DFT results

Task: estimate the TASK result for an As vacancy near the interface of pseudomorphic Al0.25Ga0.75As on GaAs(001) (5.0 Å into the Al0.25Ga0.75As from interface 1, at a site bonded to 1 Al + 3 Ga) (remark: one site in one model; the defect moves or rebonds away from this site; includes a wider rearrangement of the stack; not converged with the cell's size; the same calculation in HSE06 missed its lab check).
Answer: Hubbard U of the defect level, U_eff, with q = -2 as the middle charge state -0.36 eV

Q: What does TASK give for interstitial H near the interface of Si3N4 on Si(111) (5.8 Å into the Si from interface 1, bonded to 2 Si at charge +1, bonded to 1 Si at charge -1) (remark: one site in one model; the same calculation in HSE06 missed its lab check)?
A: The Hubbard U of the defect level, U_eff, with q = 0 as the middle charge state is -0.10 eV.

Task: estimate the HSE06 hybrid DFT result for a Si vacancy near the interface of SiO2 on 4H-SiC(11-20) (5.3 Å into the 4H-SiC from interface 1, at a site bonded to 4 C) (remark: one site in one model; this method missed its lab check).
Answer: Hubbard U of the defect level, U_eff, with q = -2 as the middle charge state 0.35 eV and Hubbard U of the defect level, U_eff, with q = -3 as the middle charge state 0.54 eV

Q: What does HSE06 hybrid DFT give for an Al vacancy near the interface of SiO2 on the polar faces of Al0.25Ga0.75N (3.9 Å into the Al0.25Ga0.75N from interface 2, the N face, (000-1), of Al0.25Ga0.75N against SiO2, at a site bonded to 4 N) (remark: one site in one model; the defect moves or rebonds away from this site; not converged with the cell's size; a broken-symmetry spin state; this method missed its lab check)?
A: The Hubbard U of the defect level, U_eff, with q = +2 as the middle charge state is -0.06 eV and the Hubbard U of the defect level, U_eff, with q = +1 as the middle charge state is -0.41 eV.

Task: estimate the HISS result for V_Si near the interface of HfO2/SiO2 on Si(110) (0.8 Å into the Si from interface 1, the upper (110) face of Si against SiO2, at a site bonded to 1 O + 3 Si) (remark: one site in one model; includes a wider rearrangement of the stack; the same calculation in HSE06 missed its lab check).
Answer: Hubbard U of the defect level, U_eff, with q = +1 as the middle charge state 0.12 eV

Q: What does TASK give for interstitial C near the interface of Al2O3 on 4H-SiC(0001) (1.0 Å into the amorphous Al2O3 from interface 1, the Si face, (0001), of 4H-SiC against Al2O3, bonded to 1 O + 1 Si at charge +2, bonded to 1 Al + 1 H + 1 O + 1 Si at charge -2) (remark: one site in one model; includes a wider rearrangement of the stack; the defect moves or rebonds away from this site; the same calculation in HSE06 missed its lab check)?
A: The Hubbard U of the defect level, U_eff, with q = 0 as the middle charge state is 0.33 eV.

Q: What does HISS give for N on O's site in amorphous InGaZnO4 (at an O site originally bonded to Ga at 1.92 Å, Zn at 2.00 Å, Ga at 2.11 Å, In at 2.25 Å) (remark: a learned potential made the glass; not checked against measurements, and a related check on crystals missed; a single hole may be bound too weakly; one site in one model; includes a lasting rearrangement of the glass)?
A: The effective U of the defect is -0.86 eV.

Task: estimate the TASK result for N on O's site near the interface of amorphous Al2O3 on amorphous InGaZn4O7 (2.2 Å into the amorphous InGaZn4O7 from interface 1, at a site bonded to 4 Zn) (remark: one site in one model; the same calculation in HSE06 missed its lab check).
Answer: Hubbard U of the defect level, U_eff, with q = 0 as the middle charge state 0.98 eV

Q: What does HSE06 hybrid DFT give for vacant As site near the boundary between Al2O3 and In0.5Ga0.5As(110) (9.1 Å into the In0.5Ga0.5As from interface 2, the lower (110) face of In0.5Ga0.5As against Al2O3, at a site bonded to 2 Ga + 2 In) (remark: one site in one model; the defect moves or rebonds away from this site; this method missed its lab check)?
A: The Hubbard U of the defect level, U_eff, with q = -2 as the middle charge state is -0.17 eV.

Q: What does HISS give for interstitial Ti near the interface of SiO2 on Si(001) (model 2) (1.0 Å into the Si from interface 1, bonded to 3 O + 1 Si at charge +2, bonded to 3 O + 1 Si at charge -1) (remark: one site in one model; not converged with the cell's size)?
A: The Hubbard U of the defect level, U_eff, with q = +1 as the middle charge state is 2.63 eV.

Q: What does HISS give for O_i near the a-HfO2/a-In2O3 interface (6.8 Å into the amorphous In2O3 from interface 1, bonded to 1 In + 2 O at charge +2, bonded to 4 In at charge -2) (remark: one site in one model; includes a wider rearrangement of the stack; the defect moves or rebonds away from this site; not converged with the cell's size; its depth differs with its charge; the same calculation in HSE06 missed its lab check)?
A: The Hubbard U of the defect level, U_eff, with q = 0 as the middle charge state is 1.94 eV and the Hubbard U of the defect level, U_eff, with q = -1 as the middle charge state is -1.69 eV.

Q: What does HISS give for an Al vacancy near the interface of pseudomorphic Al0.5Ga0.5N on GaN(0001) (1.6 Å into the Al0.5Ga0.5N from interface 1, the Ga face, (0001), of GaN against Al0.5Ga0.5N, at a site bonded to 4 N) (remark: one site in one model; the defect moves or rebonds away from this site; a broken-symmetry spin state; the same calculation in HSE06 missed its lab check)?
A: The Hubbard U of the defect level, U_eff, with q = +2 as the middle charge state is -0.76 eV and the Hubbard U of the defect level, U_eff, with q = +1 as the middle charge state is 0.81 eV.